Compound; Symmetry; Method; Remark; Result
orthorhombic MgCdPtO4; Imma, #74; r²SCAN+D3(BJ)-ATM; -; hole mass (harmonic mean over directions) 1.920 m_e
tetragonal CuIn4AlSe8; P-42m, #111; TASK; doubtful; hole mass (harmonic mean over directions) 2.113 m_e
trigonal RbLiPtF6; P312, #149; SOGGA; doubtful; hole mass (harmonic mean over directions) 6.506 m_e
cubic Tl3TaTe4; I-43m, #217; WC; doubtful; hole mass (harmonic mean over directions) 0.491 m_e
monoclinic Ba4RhAsCl2; P2/m, #10; r²SCAN; doubtful; hole mass (harmonic mean over directions) 1.324 m_e
triclinic InS3; P1, #1; rSCAN; -; hole mass (harmonic mean over directions) 1.849 m_e
Sn2F3Cl; Cmcm; r²SCAN; doubtful: two programs disagree under PBEsol; hole mass (harmonic mean over directions) 1.012 m_e
trigonal NaGaAsH; P3m1, #156; PBEsol; doubtful: two programs disagree under PBEsol; hole mass (harmonic mean over directions) 0.162 m_e
rhombohedral CsMgZnBO3Br2; R3, #146; mBEEF; -; hole mass (harmonic mean over directions) 3.337 m_e
tetragonal LuInV2O8; I-4m2, #119; r²SCAN; -; "hole mass (harmonic mean over directions) 5.330 m_e; highest zone-centre vibration of the computed cell 934.0 cm⁻¹"
trigonal Ba3Ti2SnO9; P-3m1, #164; r²SCAN; doubtful; hole mass (harmonic mean over directions) 1.151 m_e
monoclinic Sr2AgAuO4; C2/m, #12; r²SCAN; doubtful; hole mass (harmonic mean over directions) 1.658 m_e
RbH2SeI; Pmma; r²SCAN+D3(BJ)-ATM; -; hole mass (harmonic mean over directions) 1.006 m_e
tetragonal LaY2O4I; P4/mmm, #123; r²SCAN; doubtful; hole mass (harmonic mean over directions) 1.544 m_e
Ca4As2ClI; R-3m; mBEEF; -; hole mass (harmonic mean over directions) 0.743 m_e
orthorhombic Cs3Na3H4F2; Amm2, #38; vdW-DF2; -; hole mass (harmonic mean over directions) 1.506 m_e
monoclinic CsKGe2F6; Pm, #6; r²SCAN; doubtful: two programs disagree under PBEsol; hole mass (harmonic mean over directions) 1.563 m_e
trigonal SrAg2Se2; P-3m1, #164; r²SCAN+D4; -; hole mass (harmonic mean over directions) 0.309 m_e
rhombohedral Pb6HgSTe6; R3m, #160; r²SCAN; -; hole mass (harmonic mean over directions) 0.353 m_e
trigonal GaInAl2O6; P-3m1, #164; mBEEF; -; hole mass (harmonic mean over directions) 1.545 m_e
BaZrAs2O8; P-3; PBEsol; doubtful; hole mass (harmonic mean over directions) 2.131 m_e
tetragonal Cd3WN4; I-42m, #121; r²SCAN; doubtful; hole mass (harmonic mean over directions) 1.549 m_e
monoclinic K2Pb2S3; C2/m, #12; r²SCAN+rVV10; doubtful; hole mass (harmonic mean over directions) 1.569 m_e
orthorhombic BaAl2Te2Se2; Pnc2, #30; r²SCAN; doubtful; hole mass (harmonic mean over directions) 0.648 m_e